First-principles data

r2SCAN+rVV10 predicts that Sb_i in Zn4Te3Se (space group P-43m, cubic) has a binding energy of one added Sb atom of -3.40 eV, a volume that one added Sb atom takes up of 39.5 Å³ and a change of the cell's net moment with one Sb atom added of 1 μB. r2SCAN meta-GGA gives interstitial Sb in Co10GaB3 (space group Fm-3m) (remark: with one Ga atom pushed out of its site, with the framework broken) a binding energy of one added Sb atom of 0.73 eV.